Simulation summary

According to rev-vdW-DF2, gaseous Ca(C11H14F6NO3)2 (C11H14F6NO3 has SMILES CCOCCOCCN=C(C=C([O-])C(F)(F)F)C(F)(F)F) (from the crystal with space group P21, 4 formula units per primitive cell, hypothetical packing copied from the Ba analogue) has a μ of 11.97 D, a mean Ca–O bond distance of 2.450 angstrom and a mean Ca–N bond distance of 2.655 angstrom.
At the binary-encounter-Bethe (BEB) theory on G0W0 levels//ωB97X-D3(BJ) level, gaseous Se(vinyl) (name: vinylselenium) (remark: not checked against measurements) shows an energy of the electron-impact ionisation cross-section maximum of 62 eV.
According to rev-vdW-DF2, the reaction AlCpI2* → AlI2* + (Cp)* on Al/Cu-terminated η2-CuAl(001) (axes b < c < a) (remark: this method missed its lab check) has an apparent activation energy relative to the gas-phase reactant of -1.72 eV.
According to LAK on r2SCAN+rVV10 geometries, γ-InSe (R3m) with Br on 2% of the Se sites (3.4×10²⁰ cm⁻³) (bulk layered crystal, periodic array of neutral dopants, site beside 3 In (in its layer's upper half, along z), at the undoped r2SCAN+rVV10 lattice, site symmetry 3m, no spin-orbit coupling) (remark: not checked against measurements; another form is close in energy, and other methods may prefer it) has a shift of the valence band maximum on doping, referenced to the host atomic cores of -0.034 eV, a fraction of spectral weight preserved at the valence band edge of 98 %, a Br contribution to the valence band maximum of 0.4 %, a ΔE_CBM (doped minus undoped, host cores aligned) of -0.050 eV, a remaining spectral weight at the bottom of the conduction band of 98 % and a CBM weight on Br of 1.0 %.
According to HSE06 on r2SCAN geometries, an H atom (of a hydroxyl; nearest O at 0.983 and 1.67 Å; its O has Ga at 1.90 Å (which has 5 O), In at 2.09 Å (6 O)) at interstitial H (charge +1; as a hydroxyl; nearest metals Ga at 2.5 Å, Ga at 2.6 Å, Ga at 2.6 Å, Zn at 2.7 Å and In at 2.8 Å) in amorphous In-Ga-Zn-O (In:Ga:Zn = 2:3:1) (remark: such values missed their lab check, which had only other elements; a learned potential made the glass) has a ²H quadrupole coupling constant C_Q of 0.225 MHz and an EFG asymmetry parameter η of 0.09.
At the r2SCAN ΔSCF on r2SCAN+rVV10 geometries level, a Br atom (bonded to Si, and to 2 Hf of the surface) of intact adsorbed SiBr4 on hydroxylated m-HfO2(-111) slab with 2.3 singly coordinated and 2.3 bridge-bonded OH groups per nm² of surface (at a coverage of 0.76/nm²) (remark: its lab check passed, but had no case like this; partly dissociated, with a bond stretched by over 18%; at best metastable, as a reacted form is lower) shows an EB(Br 3d5/2) (adsorbate-free surface E_vac = 0, calibrated to one experimental line) of 73.72 eV.
At the LAK on r2SCAN geometries level, a Zn atom (bonded to 4 O and 1 H; to 4 O without the defect; 2.09 Å from the defect) at an O vacancy holding one H (charge -1; as H on metal; the missing O was bonded to 1 In and 2 Zn; nearest metals Zn at 1.2 Å, In at 1.8 Å, Zn at 2.0 Å, Zn at 3.2 Å and Zn at 3.3 Å) in amorphous In-Ga-Zn oxide (In:Ga:Zn = 2:1:3) (remark: such values missed their lab check; a learned potential made the glass; it may ionize in a larger cell; metals trap two of the electrons, and in HSE06 such forms are almost never as stable as charge +1) shows a zinc-67 quadrupolar coupling C_Q of -20.1 MHz.
At the harmonic transition-state theory on RPBE//rev-vdW-DF2 level, the reaction CHCHCHCHCH* → CHCHCCHCH* + H* on Co/Si-terminated CoSi2(110) shows a 200 °C forward rate constant, log10(k/s⁻¹) of 7.8, a 300 °C forward rate constant, log10(k/s⁻¹) of 8.7, a 400 °C forward rate constant, log10(k/s⁻¹) of 9.4 and a log10 of the reverse rate coefficient in s⁻¹ per surface site at 300 °C, for unit coverages of the reacting species of 3.6.
According to DFT-r2SCAN, W_Si close to the SiO2–Si3N4 interface (a-SiO2 side, 1.2 Å from interface 2, local coordination 1 N + 3 O) (remark: one site in one model; one charge is only metastable; the same calculation in HSE06 missed its lab check) has a (+2/+1) charge transition level above the VBM of amorphous Si3N4 of -1.05 eV.
According to HSE06 ΔSCF on r2SCAN geometries, an O atom (neighbours Ga at 1.82 Å (which has 4 O), Ga at 1.83 Å (4 O), Zn at 2.02 Å (4 O); 2.28 Å from the defect) at an O vacancy (charge +2; the missing O was bonded to 3 Ga; nearest metals Ga at 2.3 Å, Ga at 2.4 Å, Ga at 2.7 Å, Zn at 2.9 Å and Ga at 3.1 Å) in amorphous Ga-Zn oxide (Ga:Zn = 2:1) (remark: not checked against measurements; a learned potential made the glass; includes a lasting rearrangement of the glass; without the cell's charged background, about 0.2 eV higher per unit of positive charge) has an O 1s core-level shift (CLS) from the mean O binding energy in the pristine film of 0.58 eV.
At the DFT-r2SCAN level, a Li-for-In substitution in ordered In0.5Al0.5P in #115 (remark: this charge state isn't settled) shows a Bader charge of the Li atom in charge state +4 of 0.87 e and a Bader charge of the Li atom in charge state -2 of 0.86 e.
According to r2SCAN with semicore states, an O atom (bonded to 3 Ga at 1.83 to 2.07 Å) in Ga2O3 in the amorphous state (quenched sample no. 7, free of defects) (remark: such values missed their lab check; a learned potential made the glass) has a C_Q (e²qQ/h) of ¹⁷O of 5.35 MHz.
According to ωB97X-D3(BJ), gaseous LaCp2(SH)⁺ (doublet, cation of: bis(cyclopentadienyl)(sulfanyl)lanthanum) has a shortest center-to-ligand La-C distance of 2.699 angstrom, a longest La(center)–C(ligand) distance of 2.836 angstrom, a d(La–S) of 2.798 angstrom, an angle at La between the Cp ring centers of 128 degrees, a θ_min(Cp–La–S) of 84 degrees and a Cp-La-S angle (max.) of 102 degrees.
According to DFT-r2SCAN, an In atom (bonded to 6 O; 2.58 Å from the defect) at interstitial H (charge +1; as a hydroxyl; nearest metals Zn at 2.3 Å, Zn at 2.5 Å, Zn at 2.5 Å, Zn at 2.5 Å and In at 2.6 Å) in a-In-Zn-O (cation ratio In:Zn = 1:3) (remark: not checked against measurements; a learned potential made the glass; without the cell's charged background, about 0.2 eV higher per unit of positive charge; with the core hole its sign may differ) has an initial-state indium 1s core-electron binding energy minus its mean value in the film without defects of 0.00 eV and an initial-state contribution to the In 1s binding energy shift, referenced to the same atom with no defect present of 0.38 eV.
According to r2SCAN+rVV10, the band of the Si-H stretch of SiH bonded to three Si (2 modes per cell) beside the reacting site before the step SiH2Cl2(g) → SiH2Cl* + Cl* (at two bonded surface atoms (bare Ge and bare Ge)) on otherwise H-passivated (110) surface of Si (1.3 nm² supercell) has a harmonic band position averaged over modes with intensities as weights of 2141 cm-1, an anharmonic frequency (Morse estimate) of 2061 cm-1 and a harmonic wavenumber with deuterium substituted for hydrogen of 1540 cm-1.
According to ωB97X-D3(BJ), the gas-phase protolysis ZrF3I + HI → ZrF2I2 + HF has a distance between the newly bonded Zr and I atoms in the first product of 2.66 angstrom, a Mayer bond order between the newly bonded Zr and I atoms in the first product of 1.14, a Hirshfeld stockholder charge on the first product's zirconium atom of 0.70 e, a length of the new hydrogen–fluorine bond in the second reaction product of 0.93 angstrom and a BO_Mayer(H–F) of the new bond in product 2 of 0.97.
At the RPBE on rescaled r2SCAN geometries level, a freestanding [10-10]-oriented nanowire, 0.82 nm in diameter, of Ta2N in #164 (wire stoichiometry Ta14N7, 21 atoms in the 1D unit cell, temperature 300 K, axial current flow) (remark: not checked against measurements; another spin state competes) shows a ballistic Landauer conductance of 1.91 G₀, a ballistic conductance normalised to cross-sectional area of 0.276 ×10¹⁵ S/m², a Sharvin conductance per unit area relative to the bulk value of 0.404, a (σ/τ)/(σ/τ)_bulk at equal constant τ of 0.0937 and a G↑/(G↑ + G↓) in the ballistic limit (↑ = majority spin) of 50 %.
According to r2SCAN on HSE06 geometries, a Zr-for-Al substitution in w-AlN (charge 0, spin 1/2, about Cs symmetry, nucleus: Al with 4 N at 1.85 to 1.90 Å, 3.25 Å from the atom with the most spin, mean of 2 alike) has a ²⁷Al quadrupolar coupling constant of 2.37 MHz and a N↑ − N↓ in the atom's Voronoi cell of 0.009 electrons.
According to r2SCAN on r2SCAN+rVV10 geometries, a surface W atom (bonded to 10 W, and to Cl of the adsorbate; level with the adsorbate-free surface's top heavy atom; one of 3 alike) beside the adsorbed product of the step SiCl4 → SiCl3* + Cl* on clean (110) surface of tungsten (at a coverage of 0.88/nm²) (remark: the product may have lower forms) has a Bader charge on W in the ground state of 0.10 e, a q_Bader(W) with the core hole (hole charge included) of -0.45 e and a CLS_max − CLS_min for W 4f7/2 over like atoms (initial state) of 0.08 eV.
According to DD-r2SCAN, an Ir-for-Ti substitution in tetragonal SrTiO3 in #140 (spin state with total moment 3 μB for defect charge +2 and 2 μB for defect charge +1) (remark: the carrier changes its orbital on the way; depends on the cell's size; may include a distortion of the host itself; such barriers missed their lab check, and real ones can be far lower) has a Marcus barrier for electron capture in charge state +2 of 0.54 eV, a classical hole capture barrier at charge +1 from the configuration coordinate diagram of 0.12 eV and a Marcus activation energy for hole capture by the defect in charge state +1 of 0.11 eV.
According to HSE06 on r2SCAN geometries, an In atom (bonded to 6 O; 3.06 Å from the defect) at interstitial H (charge -1; as H on metal; nearest metals In at 1.8 Å, In at 2.1 Å, In at 3.1 Å, Ga at 3.3 Å and Ga at 3.3 Å) in amorphous In-Ga oxide (In:Ga = 1:1) (remark: such values missed their lab check, which had only other elements; a learned potential made the glass; usually not the lowest form at this charge; includes a lasting rearrangement of the glass) has a C_Q(¹¹⁵In) of -208 MHz.
According to DFT (LDA), (Be, Ti) co-doped layered hexagonal GaN with 4.17% Be and 4.17% Ti on the cation sites, layers held flat (fully relaxed Ga44Be2Ti2N48 supercell, one special quasi-random structure) (remark: not checked against measurements) has an a-axis lattice constant of 3.263 angstrom and a unit-cell dimension along the c axis of 4.674 angstrom.
At the r2SCAN on HSE06 geometries level, the La–W complex (La_Hf–W_Hf) in ordered Hf0.5Zr0.5O2 in #7 (polar orthorhombic phase, Hf and Zr in alternate (001) planes, charge -2, spin 3/2, about C1 symmetry, nucleus: W with 6 O at 2.07 to 2.19 Å, part of the defect and with the most spin) (remark: transition-metal guests' couplings missed their lab check; the orbital term is left out, and may be large; the isotropic part lacks core polarization; in a test radical the isotropic part was over 25% off the all-electron value) shows a ¹⁸³W anisotropic HFCC (A∥ − A_iso)/2 of -1.93 MHz.
According to r2SCAN ΔSCF on r2SCAN+rVV10 geometries, a Zr atom (in C6H18N3Zr; bonded to 3 N, and to N of the surface) of the adsorbed product of the step Zr(NMe2)4 → Zr(NMe2)3* + NMe2* on bare (100) face of TiN (at a coverage of 0.86/nm²) (remark: not checked against measurements; the program warned about the relaxation's electronic state; the product may have lower forms; less sure for a transition metal in a compound) has a core-level Zr 3d5/2 binding-energy shift (relative to Zr bonded to 4 N in gaseous Zr(NMe2)4, after adding the adsorbate-free surface's work function) of -2.46 eV, an initial-state part of the Zr 3d5/2 shift (relative to Zr bonded to 4 N in gaseous Zr(NMe2)4, after adding the adsorbate-free surface's work function) of 0.54 eV and a final-state (screening) part of the Zr 3d5/2 shift (relative to Zr bonded to 4 N in gaseous Zr(NMe2)4, after adding the adsorbate-free surface's work function) of -3.00 eV.